Computed values

CuMg<sub>3</sub>O<sub>4</sub> (Cmmm, orthorhombic) was studied in r2SCAN+U, where its atomic volume equals 9 Å³/atom.